First-principles data

Crystal; Case; Functional; Maximum force opposing ejection of the Al atom [eV/Å]; Aluminum height increase Δh at peak force [angstrom]; Zenith angle of the direction of travel as the ejected Al clears the surface [degrees]; Surface-parallel component of the Al kinetic energy at escape [eV]; Substrate kinetic energy as the aluminum atom escapes from the surface [eV]; Δr_max of the slab atoms as the ejected Al comes clear [angstrom]
bare Al(100); recoil ejection of Al from the surface, kick along the outward normal to the Al atom, which has 8 Al-Al bonds to the surface and is outermost, 1.27 nm² cell at 0 K, one trajectory after a recoil of 4.473 eV; r²SCAN molecular dynamics; 1.15; 2.13; 0; 0.00; 0.05; 0.09